Simulation summary

* rhombohedral Lu5 N4 [R-3m]: r²SCAN+D3(BJ) mean density of states in a window of roughly ±0.2 eV centred on EF 0.319 states/eV per atom
* orthorhombic Ba1 Ge4 La1 Ni2 Ru2 [C222]: PBEsol mean density of states in a window of roughly ±0.2 eV centred on EF 0.614 states/eV per atom, G_VRH 52.90 GPa, Young's modulus (Voigt–Reuss–Hill average) 133.6 GPa, Hill-averaged Poisson ratio 0.263, isotropic aggregate VP 4.546 km s⁻¹, aggregate shear-wave velocity VS 2.578 km s⁻¹